Computed values

1. bare c-TaN(100) (distorted), tetrakis(dimethylamido)hafnium adsorbed on a full inhibitor layer of 3-hexyne (bound by hexyne → C6H9* + ½ H2; 3.2 per nm²), 1.54 nm² cell: transition-state theory on r2SCAN+rVV10 (remark: not checked against measurements; its electronic state is in doubt; the ideal slab's distortion is peculiar to this cell; with estimated vibrations) Arrhenius activation energy of molecular desorption at 250 °C 0.69 eV, log10(ν_des / s⁻¹) for desorption of the intact molecule at 250 °C 19.1, log10 of the first-order rate constant for molecular desorption in s⁻¹ at 150 °C 10.8, log10 of the first-order rate constant for molecular desorption in s⁻¹ at 250 °C 12.4
2. a-Si3N4 with 4.3 NH2/nm² and 4.3 NH/nm², tetrakis(dimethylamido)hafnium adsorbed on a full inhibitor layer of 1,2-ethanedithiol (bound by ethanedithiol + NH2* → C2H5S2* + NH3; 3.4 per nm²), less one molecule per cell,, 1.16 nm² cell: transition-state theory on optB88-vdW//r2SCAN+rVV10 (remark: not checked against measurements; one patch of a glass that a learned potential made; the reference layer relaxed to a lower form; the slab has a lower form; with estimated vibrations) Arrhenius activation energy of molecular desorption at 250 °C 1.10 eV, log10 of the first-order rate constant for molecular desorption in s⁻¹ at 150 °C 7.3, log10 of the first-order rate constant for molecular desorption in s⁻¹ at 250 °C 9.8, log10 of the first-order rate constant for molecular desorption in s⁻¹ at 350 °C 11.5
3. OH-terminated amorphous Al2O3 (7.2 OH nm⁻²), bis(acetylacetonato)dicarbonylruthenium adsorbed, 2.22 nm² cell: transition-state theory on ωB97M-V//r2SCAN+rVV10 (remark: not checked against measurements; one patch of a glass that a learned potential made; the slab has a lower form) Arrhenius activation energy of molecular desorption at 250 °C 1.45 eV, log10 of the first-order rate constant for molecular desorption in s⁻¹ at 150 °C 3.7, log10 of the first-order rate constant for molecular desorption in s⁻¹ at 250 °C 7.0, log10 of the first-order rate constant for molecular desorption in s⁻¹ at 350 °C 9.3, log10 of the first-order rate constant for molecular desorption in s⁻¹ at 450 °C 10.9
4. bare WC(0001), ending in W, HfCl4 adsorbed on a full inhibitor layer of aniline (bound by aniline → C6H6N* + ½ H2; 3.4 per nm²), 0.88 nm² cell: transition-state theory on rev-vdW-DF2//r2SCAN+rVV10 (remark: not checked against measurements; the layer has a lower form; with estimated vibrations) Arrhenius activation energy of molecular desorption at 250 °C 0.69 eV, log10 of the first-order rate constant for molecular desorption in s⁻¹ at 150 °C 9.3, log10 of the first-order rate constant for molecular desorption in s⁻¹ at 250 °C 10.9, log10 of the first-order rate constant for molecular desorption in s⁻¹ at 350 °C 12.0
5. OH-terminated amorphous SiO2 (4.1 OH nm⁻²), bis(ethylcyclopentadienyl)ruthenium adsorbed on a full inhibitor layer of (dimethylamino)dimethyl(octyl)silane (bound by SiMe2(nOct)(NMe2) + H* → SiC10H23* + C2H7N; 2.8 per nm²), less one molecule per cell,, 1.45 nm² cell: transition-state theory on rev-vdW-DF2//r2SCAN+rVV10 (remark: not checked against measurements; a better pose may have been missed; one patch of a glass that a learned potential made; the reference layer relaxed to a lower form; the slab has a lower form; with estimated vibrations) Arrhenius activation energy of molecular desorption at 250 °C 0.71 eV, log10 of the first-order rate constant for molecular desorption in s⁻¹ at 150 °C 9.8, log10 of the first-order rate constant for molecular desorption in s⁻¹ at 250 °C 11.4, log10 of the first-order rate constant for molecular desorption in s⁻¹ at 350 °C 12.5
6. clean (110) facet of W, MoCl5 adsorbed on a full inhibitor layer of FC6H4NH2 (bound by FC6H4NH2 → C6H5NF* + ½ H2; 2.7 per nm²), 1.48 nm² cell: transition-state theory on optB88-vdW//r2SCAN+rVV10 (remark: not checked against measurements; each molecule is taken to wait as the bound ion; it binds more strongly between the inhibitors; the adsorbed precursor is ionized, so this holds only at about one per cell; with estimated vibrations) Arrhenius activation energy of molecular desorption at 400 °C 1.52 eV, log10 of the first-order rate constant for molecular desorption in s⁻¹ at 250 °C 2.2, log10 of the first-order rate constant for molecular desorption in s⁻¹ at 400 °C 5.5, log10 of the first-order rate constant for molecular desorption in s⁻¹ at 550 °C 7.5
7. OH-terminated amorphous HfO2 (6.7 OH nm⁻²), SiCl4 adsorbed, 1.19 nm² cell: transition-state theory on rev-vdW-DF2//r2SCAN+rVV10 (remark: not checked against measurements; one patch of a glass that a learned potential made) Arrhenius activation energy of molecular desorption at 250 °C 1.04 eV, log10 of the first-order rate constant for molecular desorption in s⁻¹ at 150 °C 5.8, log10 of the first-order rate constant for molecular desorption in s⁻¹ at 250 °C 8.2, log10 of the first-order rate constant for molecular desorption in s⁻¹ at 350 °C 9.8, log10 of the first-order rate constant for molecular desorption in s⁻¹ at 450 °C 10.9
8. clean (0001) facet of Ru, tetrakis(dimethylamido)hafnium adsorbed on a full inhibitor layer of p-toluidine (bound by toluidine → C7H8N* + ½ H2; 1.9 per nm²), less one molecule per cell,, 1.57 nm² cell: transition-state theory on rev-vdW-DF2//r2SCAN+rVV10 (remark: not checked against measurements; with estimated vibrations) Arrhenius activation energy of molecular desorption at 250 °C 1.88 eV, log10 of the first-order rate constant for molecular desorption in s⁻¹ at 150 °C 1.2, log10 of the first-order rate constant for molecular desorption in s⁻¹ at 250 °C 5.5, log10 of the first-order rate constant for molecular desorption in s⁻¹ at 350 °C 8.4
9. clean C54-TiSi2(001) surface, tricarbonyl(trimethylenemethane)ruthenium adsorbed on a full inhibitor layer of bis(dimethylamino)dimethylsilane (bound by SiMe2(NMe2)2 → SiC4H12N* + C2H6N*; 1.3 per nm²), 1.57 nm² cell: transition-state theory on r2SCAN+rVV10 (remark: not checked against measurements; the adsorbed molecule has taken so much charge that it has all but reacted; the slab has a lower form; with estimated vibrations) Arrhenius activation energy of molecular desorption at 250 °C 1.60 eV, log10 of the first-order rate constant for molecular desorption in s⁻¹ at 150 °C 0.1, log10 of the first-order rate constant for molecular desorption in s⁻¹ at 250 °C 3.7, log10 of the first-order rate constant for molecular desorption in s⁻¹ at 350 °C 6.2
10. native cobalt oxide, modelled as wurtzite CoO(0001) with 5.7 bridging OH/nm², HfCl4 adsorbed on a full inhibitor layer of butylphosphonic acid (bound by BuPO3H2 → PC4H10O3* + H*; 2.8 per nm²), less one molecule per cell,, 1.40 nm² cell: transition-state theory on HSE06-D3(BJ)//r2SCAN+rVV10 (remark: not checked against measurements; with estimated vibrations) Arrhenius activation energy of molecular desorption at 250 °C 3.22 eV, log10 of the first-order rate constant for molecular desorption in s⁻¹ at 150 °C -20.4, log10 of the first-order rate constant for molecular desorption in s⁻¹ at 250 °C -13.1, log10 of the first-order rate constant for molecular desorption in s⁻¹ at 350 °C -8.1
11. unpassivated (111)-oriented CoSi2 with a terminal Si-Co-Si trilayer, aniline adsorbed, 1.10 nm² cell: transition-state theory on rev-vdW-DF2//r2SCAN+rVV10 (remark: not checked against measurements) Arrhenius activation energy of molecular desorption at 250 °C 0.91 eV, log10 of the first-order rate constant for molecular desorption in s⁻¹ at 150 °C 7.0, log10 of the first-order rate constant for molecular desorption in s⁻¹ at 250 °C 9.1, log10 of the first-order rate constant for molecular desorption in s⁻¹ at 350 °C 10.5, log10 of the first-order rate constant for molecular desorption in s⁻¹ at 450 °C 11.5
12. OH-terminated a-MoO3 (4.1 OH/nm²) as a model for molybdenum native oxide, MoCl5 adsorbed on a full inhibitor layer of (dimethylamino)trimethylsilane (bound by SiMe3(NMe2) + H* → SiC3H9* + C2H7N; 2.7 per nm²), less one molecule per cell,, 1.46 nm² cell: transition-state theory on optB88-vdW//r2SCAN+rVV10 (remark: not checked against measurements; one patch of a glass that a learned potential made; with estimated vibrations) Arrhenius activation energy of molecular desorption at 400 °C 1.22 eV, log10 of the first-order rate constant for molecular desorption in s⁻¹ at 250 °C 5.6, log10 of the first-order rate constant for molecular desorption in s⁻¹ at 400 °C 8.2, log10 of the first-order rate constant for molecular desorption in s⁻¹ at 550 °C 9.9
13. amorphous TiO2 with 4.1 OH per nm², TiCl4 adsorbed on a full inhibitor layer of (dimethylamino)trimethylsilane (bound by SiMe3(NMe2) + H* → SiC3H9* + C2H7N; 3.4 per nm²), less one molecule per cell,, 1.46 nm² cell: transition-state theory on rev-vdW-DF2//r2SCAN+rVV10 (remark: not checked against measurements; it binds more strongly between the inhibitors; one patch of a glass that a learned potential made; rates may be too high at low temperature; with estimated vibrations) Arrhenius activation energy of molecular desorption at 250 °C 0.69 eV, log10 of the first-order rate constant for molecular desorption in s⁻¹ at 150 °C 9.8, log10 of the first-order rate constant for molecular desorption in s⁻¹ at 250 °C 11.4, log10 of the first-order rate constant for molecular desorption in s⁻¹ at 350 °C 12.4
14. bare (100) face of TiC, tetrakis(ethylmethylamido)hafnium adsorbed, 1.21 nm² cell: transition-state theory on r2SCAN+rVV10 (remark: not checked against measurements; crowded by its periodic images) Arrhenius activation energy of molecular desorption at 250 °C 2.32 eV, log10(ν_des / s⁻¹) for desorption of the intact molecule at 250 °C 24.5, log10 of the first-order rate constant for molecular desorption in s⁻¹ at 150 °C -3.1, log10 of the first-order rate constant for molecular desorption in s⁻¹ at 250 °C 2.2, log10 of the first-order rate constant for molecular desorption in s⁻¹ at 350 °C 5.8, log10 of the first-order rate constant for molecular desorption in s⁻¹ at 450 °C 8.3
15. hydroxyl-covered wurtzite ZnO(0001) (bridging OH coverage 5.6 nm⁻²), bis(cyclopentadienyl)ruthenium adsorbed, 1.08 nm² cell: transition-state theory on ωB97M-V//r2SCAN+rVV10 (remark: not checked against measurements; the polar slab has an unscreened field) Arrhenius activation energy of molecular desorption at 250 °C 0.71 eV, log10 of the first-order rate constant for molecular desorption in s⁻¹ at 150 °C 7.6, log10 of the first-order rate constant for molecular desorption in s⁻¹ at 250 °C 9.2, log10 of the first-order rate constant for molecular desorption in s⁻¹ at 350 °C 10.3, log10 of the first-order rate constant for molecular desorption in s⁻¹ at 450 °C 11.1
16. bare (100) face of TiN, Mo(CO)6 adsorbed on a full inhibitor layer of iodoethane (bound by EtI → C2H5* + I*; 1.7 per nm²), less one molecule per cell,, 1.78 nm² cell: transition-state theory on rev-vdW-DF2//r2SCAN+rVV10 (remark: not checked against measurements; its electronic state is in doubt; with estimated vibrations) Arrhenius activation energy of molecular desorption at 250 °C 0.98 eV, log10 of the first-order rate constant for molecular desorption in s⁻¹ at 150 °C 7.2, log10 of the first-order rate constant for molecular desorption in s⁻¹ at 250 °C 9.5, log10 of the first-order rate constant for molecular desorption in s⁻¹ at 350 °C 11.0
17. hydroxylated rutile SnO2(110) (4.7 terminal and 4.7 bridging OH per nm²), MoF6 adsorbed, 1.29 nm² cell: transition-state theory on ωB97M-V//r2SCAN+rVV10 (remark: not checked against measurements; includes a surface proton's move; sensitive to the slab's thickness) Arrhenius activation energy of molecular desorption at 250 °C 1.23 eV, log10 of the first-order rate constant for molecular desorption in s⁻¹ at 150 °C 2.8, log10 of the first-order rate constant for molecular desorption in s⁻¹ at 250 °C 5.6, log10 of the first-order rate constant for molecular desorption in s⁻¹ at 350 °C 7.5, log10 of the first-order rate constant for molecular desorption in s⁻¹ at 450 °C 8.8
18. amorphous WO3 with 4.1 × 10¹⁴ OH/cm² (model of W native oxide), MoCl5 adsorbed on a full inhibitor layer of trimethoxy(propyl)silane (bound by Si(nPr)(OMe)3 + H* → SiC5H13O2* + CH4O; 2.0 per nm²), less one molecule per cell,, 1.46 nm² cell: transition-state theory on optB88-vdW//r2SCAN+rVV10 (remark: not checked against measurements; one patch of a glass that a learned potential made; with estimated vibrations) Arrhenius activation energy of molecular desorption at 400 °C 1.00 eV, log10 of the first-order rate constant for molecular desorption in s⁻¹ at 250 °C 7.6, log10 of the first-order rate constant for molecular desorption in s⁻¹ at 400 °C 9.8, log10 of the first-order rate constant for molecular desorption in s⁻¹ at 550 °C 11.1
19. AlN(0001), with NH2 on three in four of the top Al atoms and NH3 on the rest, carrying the product of Mo(PhEt)2 → Mo(PhEt)* + PhEt, H2 adsorbed, 1.00 nm² cell: transition-state theory on optB88-vdW//r2SCAN+rVV10 (remark: not checked against measurements; its electronic state is in doubt; the polar slab has an unscreened field; the precursor's own reaction is doubtful) Arrhenius activation energy of molecular desorption at 250 °C 0.02 eV, log10 of the first-order rate constant for molecular desorption in s⁻¹ at 150 °C 11.8, log10 of the first-order rate constant for molecular desorption in s⁻¹ at 250 °C 11.9, log10 of the first-order rate constant for molecular desorption in s⁻¹ at 350 °C 11.9, log10 of the first-order rate constant for molecular desorption in s⁻¹ at 450 °C 11.9
20. amorphous Ta2O5 (4.7 OH per nm²) after chemisorption of Mo(PhEt)2 as O-Mo(PhEt)(PhEt·H)* at O-H* sites, with no ligand released, H2 adsorbed, 1.27 nm² cell: transition-state theory on r2SCAN+rVV10 (remark: not checked against measurements; includes a rearrangement of the surface; one patch of a glass that a learned potential made; the precursor's own reaction is doubtful; the slab has a lower form) Arrhenius activation energy of molecular desorption at 250 °C 0.10 eV, log10(ν_des / s⁻¹) for desorption of the intact molecule at 250 °C 13.0, log10 of the first-order rate constant for molecular desorption in s⁻¹ at 150 °C 11.8, log10 of the first-order rate constant for molecular desorption in s⁻¹ at 250 °C 12.0, log10 of the first-order rate constant for molecular desorption in s⁻¹ at 350 °C 12.2, log10 of the first-order rate constant for molecular desorption in s⁻¹ at 450 °C 12.2
21. clean (110) facet of Mo, MoF6 adsorbed on a full inhibitor layer of ethanol (bound by EtOH → C2H5O* + ½ H2; 5.9 per nm²), less one molecule per cell,, 1.54 nm² cell: transition-state theory on optB88-vdW//r2SCAN+rVV10 (remark: not checked against measurements; the inhibitors move aside, over an unknown barrier; the reference layer relaxed to a lower form; with estimated vibrations) Arrhenius activation energy of molecular desorption at 400 °C 3.32 eV, log10 of the first-order rate constant for molecular desorption in s⁻¹ at 250 °C -15.8, log10 of the first-order rate constant for molecular desorption in s⁻¹ at 400 °C -8.6, log10 of the first-order rate constant for molecular desorption in s⁻¹ at 550 °C -4.1
22. clean (111) facet of Cu, bis(ethylcyclopentadienyl)ruthenium adsorbed on a full inhibitor layer of butylsilane (bound by SiH3(nBu) → SiC4H11* + ½ H2; 6.1 per nm²), less one molecule per cell,, 1.48 nm² cell: transition-state theory on rev-vdW-DF2//r2SCAN+rVV10 (remark: not checked against measurements; with estimated vibrations) Arrhenius activation energy of molecular desorption at 250 °C 0.63 eV, log10 of the first-order rate constant for molecular desorption in s⁻¹ at 150 °C 10.7, log10 of the first-order rate constant for molecular desorption in s⁻¹ at 250 °C 12.1, log10 of the first-order rate constant for molecular desorption in s⁻¹ at 350 °C 13.1